DFT results

HISS + transition-state theory with a kT/h prefactor gives an O dangling bond (backbond to one Si) near the SiO₂/strained-Si₀.₅Ge₀.₅(001) interface, Si₀.₅Ge₀.₅ strained to Si (5.3 Å into the amorphous SiO2 from interface 1, total charge 0, reaction: O-H + H′2 → O-H′ + HH′) (remark: one path at one site in one model; the products have a lower arrangement; the same calculation in HSE06 missed its lab check) a base-10 logarithm of the reverse rate constant (s⁻¹) including zero-point energy at 125 °C of -25.9 and a base-10 logarithm of the reverse rate constant (s⁻¹) including zero-point energy at 400 °C of -9.8.
HSE06 + transition-state theory with a kT/h prefactor gives nitrogen vacancy near the SiO₂/GaN(11̄00) interface (3.3 Å into the GaN from interface 1, total charge +1, reaction: the N vacancy + H2 → 2 H on its cations) (remark: one path at one site in one model; not checked against measurements) a base-10 logarithm of the reverse rate constant (s⁻¹) including zero-point energy at 125 °C of -2.1 and a base-10 logarithm of the reverse rate constant (s⁻¹) including zero-point energy at 400 °C of 4.2.
HSE06 + transition-state theory with a kT/h prefactor gives Si dangling bond back-bonded to two Si and one O near the HfSiO₄/Si(001) interface (0.6 Å into the Si from interface 2, the lower (001) face of Si against HfSiO4, total charge 0, reaction: Si• + H2S → Si-SH + H) (remark: one path at one site in one model; the bonds that change differ from those named; the released atom ends up bonded, not free; not checked against measurements) a base-10 logarithm of the reverse rate constant (s⁻¹) including zero-point energy at 125 °C of 3.1 and a base-10 logarithm of the reverse rate constant (s⁻¹) including zero-point energy at 400 °C of 7.3.
r2SCAN + transition-state theory with a kT/h prefactor predicts that a regular O atom near the interface of HfO₂ on Si(001) (0.0 Å into the Si from interface 1, the upper (001) face of Si against HfO2, total charge +1, reaction: H in a bond of the channel → H on the interface's O) (remark: one path at one site in one model; an end point may not be fully relaxed; the products have a lower arrangement; not checked against measurements) has a base-10 logarithm of the reverse rate constant (s⁻¹) including zero-point energy at 125 °C of 6.7 and a base-10 logarithm of the reverse rate constant (s⁻¹) including zero-point energy at 400 °C of 9.4.
r2SCAN+rVV10 + transition-state theory with a kT/h prefactor gives a Si dangling bond (backed by three Si, a centre of the Pb family) near the interface of SiO2 on Si(001) (0.9 Å into the Si from interface 1, total charge 0, reaction: Si-F + H2O → Si-OH + HF) (remark: one path at one site in one model; the products have a lower arrangement; not checked against measurements) a base-10 logarithm of the reverse rate constant (s⁻¹) including zero-point energy at 125 °C of 3.6 and a base-10 logarithm of the reverse rate constant (s⁻¹) including zero-point energy at 400 °C of 7.6.
RPBE + transition-state theory with a kT/h prefactor predicts that a Si dangling bond (backed by three Si, a centre of the Pb family) near the interface of SiO2 on Si0.75Ge0.25(110) strained to Si (0.7 Å into the Si0.75Ge0.25 from interface 2, total charge 0, reaction: Si• + H2O → Si-OH + H) (remark: one path at one site in one model; the bonds that change differ from those named; the released atom ends up bonded, not free; the products have a lower arrangement; not checked against measurements) has a base-10 logarithm of the reverse rate constant (s⁻¹) including zero-point energy at 125 °C of 7.0 and a base-10 logarithm of the reverse rate constant (s⁻¹) including zero-point energy at 400 °C of 9.6.
r2SCAN+rVV10 + transition-state theory with a kT/h prefactor predicts that a germanium dangling bond back-bonded to three germanium atoms near the interface of GeO₂ with Ge(111) (1.0 Å into the Ge from interface 1, total charge 0, reaction: Ge• + H2 → Ge-H + H) (remark: one path at one site in one model; the released atom ends up bonded, not free; may include a change elsewhere in the stack; not checked against measurements) has a base-10 logarithm of the reverse rate constant (s⁻¹) including zero-point energy at 125 °C of 3.8 and a base-10 logarithm of the reverse rate constant (s⁻¹) including zero-point energy at 400 °C of 7.8.